Calculated properties

B2PSb [R3m], +4.5% biaxial strain in the (0001) plane by PET-OMat-S (machine-learned potential) => strain energy 50.93 meV/atom, avg. in-plane stress (+ = tension) 11.22 GPa
InRb₂CsBr₃Cl [#6] by PBEsol (remark: without LO-TO splitting) => ω_max(Γ) 134 cm⁻¹
AgNi₄ [#166] by r2SCAN => aggregate shear-wave velocity V_S 2.763 km/s, elastic Debye temperature θ_D 402.8 K
SnGa₂ZnN₄ [#25] by LDA+U => mean atomic volume 12.0 Å³/atom
BiSc₃Se₄Cl₄ [#8] by r2SCAN+D3(BJ) => hole conductivity effective mass (directional harmonic mean) 2.186 m0, highest zone-center phonon frequency of the computed cell 314.8 cm⁻¹, mixing energy relative to BiSeCl and ScSeCl in the P63mc structure 0.697 meV/atom
CdInGaTe4 [I-4] by r2SCAN => formation energy per atom -0.49 eV/atom
HfSSe [#156], at a pressure of 1.5 GPa by r2SCAN+D3(BJ) => mean atomic volume 22.8 Å³/atom
CdCu₂SiS₂TeSe [#1] by r2SCAN (remark: doubtful) => hole conductivity effective mass (directional harmonic mean) 0.410 m0
Sc4SnC2Sb [P-6m2] by PBEsol => frequency of the lowest Γ-point optical mode (negative values denote imaginary frequencies) 60.67 cm⁻¹, basal-plane resistivity due to electron-phonon scattering at 300 K 19.71 μΩ-cm, c-axis ρ_e-ph at 300 K 442.6 μΩ-cm, electron-phonon coupling constant λ 0.358, 300 K electron mean free path 6.276 nm
ScMgGe₂ [#123] by MACE-MPA-0 (machine-learned potential) (remark: without LO-TO splitting) => ω_max(Γ) 263 cm⁻¹
CdPd₆Hf [#123] by HSE06 => mean atomic volume 16.0 Å³/atom
Sn₂Cd₂As₂PSb [#5] by r2SCAN => mean interatomic distance between arsenic and its 4 nearest neighbouring atoms 2.656 Å, mean interatomic distance between phosphorus and its 4 nearest neighbouring atoms 2.555 Å